Simulation summary

When the reaction [C2H3O2]* + Mo(CO)6 → [C2H3O2]Mo(CO)5* + CO at a full inhibitor layer of acetic acid (bound by AcOH + OH* → C2H3O2* + H2O; 3.4 per nm²) on amorphous SiO2 with 4.1 OH/nm² (supercell area of 1.45 nm²) is calculated with HSE06-D3(BJ)//r2SCAN+rVV10 (remark: not checked against measurements; from a constrained structure, not a true saddle; one patch of a glass that a learned potential made; the slab has a lower form), the transition-state energy (relative to the separated reactants) is 0.77 eV and the activation barrier (from the adsorbed state) is 1.50 eV.

When the reaction [C5H7O2]* + Mo(NMe2)4 → NMe2* + [C5H7O2]Mo(NMe2)3 (Mo(NMe2)4 = tetrakis(dimethylamido)molybdenum) at a full inhibitor layer of acetylacetone (enol) (bound by Hacac + NH2* → C5H7O2* + NH3; 3.4 per nm²) on amorphous Si3N4 with surface densities of 4.3 NH2 and 4.3 NH per nm² (supercell area of 1.16 nm²) is calculated with r2SCAN+rVV10 (remark: not checked against measurements; from a constrained structure, not a true saddle; its edge-sharing tetrahedra may be unusually reactive; one patch of a glass that a learned potential made; the slab has a lower form), the transition-state energy (relative to the separated reactants) is 4.48 eV and the activation barrier (from the adsorbed state) is 5.42 eV.